Simulation summary

Q: What does harmonic transition-state theory on rev-vdW-DF2 give for Rh(CH₂CHCH₂)₃* → Rh(CH₂CHCH₂)₂* + CH₂CHCH₂* on NH-precovered Rh(211) (7.9 NH/nm²) (slab cell with a surface area of 1.78 nm²) (remark: this method missed its lab check on clean surfaces' barriers; an adsorbed state may be short-lived; may be too fast, as any rise to the separated fragments isn't counted)?
A: The log10 of the forward rate constant in s⁻¹ at 200 °C is 11.4, the log10 of the forward rate constant in s⁻¹ at 300 °C is 11.7 and the log10 of the forward rate constant in s⁻¹ at 400 °C is 11.9.

Task: estimate the harmonic transition-state theory on rev-vdW-DF2 result for the reaction MoH2Cp2* + H* → MoH2(Cp)* + CpH* on Mo(321) precovered with 10.8 H per nm² (1.67 nm² cell) (remark: this method missed its lab check on clean surfaces' barriers; an adsorbate's ring lies on the surface, and has nearly left its metal; a lower path, on which other bonds change too, may exist; only an estimate, as no saddle converged; may be too fast, as any rise to the separated fragments isn't counted).
Answer: log₁₀(k1/s⁻¹), forward step, per site with θ = 1 for each adsorbed reactant, T = 200 °C -8.3, log₁₀(k1/s⁻¹), forward step, per site with θ = 1 for each adsorbed reactant, T = 300 °C -4.4 and log₁₀(k1/s⁻¹), forward step, per site with θ = 1 for each adsorbed reactant, T = 400 °C -1.7

Task: estimate the harmonic transition-state theory on r2SCAN+rVV10//rev-vdW-DF2 result for the elementary step CH₃CH(CH₃)OH* → CH₃C(CH₃)OH* + H* on EtCp-covered Ir(111) (1.9 EtCp nm⁻²) (slab cell with a surface area of 1.61 nm²) (remark: the same calculation in rev-vdW-DF2 missed its lab check on clean surfaces' barriers; may be too fast, as any rise to the separated fragments isn't counted).
Answer: log10 of the forward rate constant in s⁻¹ at 200 °C 5.5, log10 of the forward rate constant in s⁻¹ at 300 °C 6.8 and log10 of the forward rate constant in s⁻¹ at 400 °C 7.7